compound	symmetry	theory	calculated band-gap energy (incl. SOC) [eV]
TaCr2Pt8	Immm	r²SCAN	0.00
V3W2Mo3	Immm	r²SCAN	0.00
BiPdIrO6	P42nm	r²SCAN	0.00
Ca3Au2Al7	R-3m	r²SCAN	0.00
gallium bismuthide	P-1	HSE06	0.00
HfTi6Sn	Amm2	r²SCAN	0.00
HfTi3Si4	Pm	HSE06	0.00
Y4AuC2Bi	P-6m2	r²SCAN	0.00